DFT results

- hydroxylated (-111) surface of monoclinic HfO2 with 2.3 terminal and 2.3 bridging OH groups per nm², intact adsorbed XeF2, θ = 0.76 nm⁻²: r²SCAN on r²SCAN+rVV10 geometries (remark: at best metastable, as a reacted form is lower) vacuum level with the adsorbate relative to that of the adsorbate-free surface -0.19 eV
- amorphous InGaZnO4, O atom (bonded to 2 In and 1 Ga; 2.71 Å from the defect) at an O vacancy holding one H (charge +1; as H on metal; the missing O was bonded to 3 In and 1 Zn; nearest metals In at 2.1 Å, In at 2.3 Å, In at 2.4 Å, Zn at 2.4 Å and Zn at 3.0 Å): LAK on r²SCAN geometries (remark: such values missed their lab check; a learned potential made the glass) electric quadrupole coupling constant C_Q of the O-17 nucleus 2.72 MHz
- CHC(a) → CH(a) + C(a) on Ru(0001) precovered with 3.9 × 10¹⁴ N atoms/cm², periodic surface cell of 1.02 square nanometres: harmonic transition-state theory on rev-vdW-DF2 (remark: this method missed its lab check on clean surfaces' barriers; the layer rearranges into a higher form than its reference, and a lower one may exist; the search may have missed a lower arrangement of the layer) 200 °C forward rate constant, log10(k/s⁻¹) 0.4, 300 °C forward rate constant, log10(k/s⁻¹) 2.6, 400 °C forward rate constant, log10(k/s⁻¹) 4.1, log10 of the reverse rate constant in s⁻¹ at 300 °C, per site at unit coverages 5.3
- Ta(NMe2)5 adsorbed on dried amorphous SiO2, with strained, exposed Si and 1.4 free OH per nm², coverage 0.69 per nm², reacted: split into TaC8H24N4 (on O) and C2H6N (on Si), 1 Ta-N bond opened: ωB97M-V//r²SCAN+rVV10 (remark: the same calculation in r2SCAN+rVV10 missed its lab check; one small patch, and a learned potential made the glass; the surface is metastable, as it has a lower form; other products may be lower) reactive chemisorption energy, gas-phase reference (negative = exothermic) -4.04 eV
- AlH3(NMe3) adsorbed on bare Mo(110), coverage 0.89 per nm², reacted: split into AlC3H11N (on Mo) and H (on Mo), 1 Al-H bond opened: r²SCAN+rVV10 (remark: this method missed its lab check; other products may be lower) reactive chemisorption energy, gas-phase reference (negative = exothermic) -4.14 eV
- sapphire (alumina), Nb dopant on an Al site, q = -1, S = 3/2, without phonon–carrier scattering, n_def = 1×10²⁰ cm⁻³: r²SCAN + T-matrix and Boltzmann transport (remark: this method missed its lab check on dopants that give free carriers; leaves out scattering by the defect's spin or reorientation) mean phonon-defect scattering rate at 2 THz (mass perturbation only) 0.53 ns⁻¹, mean phonon-defect scattering rate at 3 THz (mass perturbation only) 4.0 ns⁻¹, mean phonon-defect scattering rate at 4 THz (mass perturbation only) 25 ns⁻¹, mean phonon-defect scattering rate at 6 THz (mass perturbation only) 210 ns⁻¹, mean phonon-defect scattering rate at 8 THz (mass perturbation only) 84 ns⁻¹, mean phonon-defect scattering rate at 12 THz (mass perturbation only) 42 ns⁻¹
- (CH3)3CNH2/W(110) adsorption system: r²SCAN+rVV10//rev-vdW-DF2 (remark: the same calculation in rev-vdW-DF2 missed its lab check) E_ads (negative if bound) -1.60 eV, formation energy referenced to gas-phase CH4, NH3 and H2 1.33 eV
- reaction Rh(CH2CHCHCH2)Cp(g) + 9 O2(g) → Rh(s) + 9 CO2(g) + 11/2 H2(g): r²SCAN+rVV10//rev-vdW-DF2 (remark: this method missed its lab check, putting depositions too far uphill) ZPE-uncorrected reaction energy (electronic energies only) -35.91 eV, ΔG_rxn (200 °C, each gas at 1 bar) -38.86 eV, ΔG_rxn (300 °C, each gas at 1 bar) -39.34 eV, ΔG_rxn (400 °C, each gas at 1 bar) -39.83 eV